DFT results

| Compound | Symmetry | Functional | Formation energy per atom [eV/atom] | experiment |
|---|---|---|---|---|
| Th2Fe3Pd15 | No. 123 | r²SCAN | -0.46 | - |
| Pt2Au2ZrO5 | No. 164 | r²SCAN | -1.24 | - |
| SrCaMnGeO6 | No. 7 | r²SCAN | -2.52 | - |
| Ga2SiO3 | No. 1 | r²SCAN | -2.04 | - |
| Au2GaSi2 | No. 25 | r²SCAN | 0.12 | - |
| SrS | No. 194 | r²SCAN | -2.35 | SrS (Fm-3m): formation enthalpy = -472.4 kJ/mol (298 K) |
| Sr5GeAs2 | No. 82 | r²SCAN | -1.01 | - |
| Co2GeO5 | No. 14 | r2SCAN+U | -1.43 | - |
| BaLaYHfO6 | No. 4 | r²SCAN | -3.69 | - |
| Be2PdCl6 | No. 12 | optB86b-vdW | -1.27 | - |
| double perovskite Cs2AgInBr6 | Fm-3m | HSEsol | -1.30 | - |
| NiW2O6 | No. 71 | r2SCAN+U | -1.85 | - |
| TiCrAs | Pnma | r²SCAN | -0.66 | - |
| YCu5S4 | No. 2 | r2SCAN+rVV10 | -0.76 | - |
| Sn3SbAs | No. 15 | r2SCAN+rVV10 | -0.02 | - |
| MgBe2H6 | No. 14 | r²SCAN | -0.10 | - |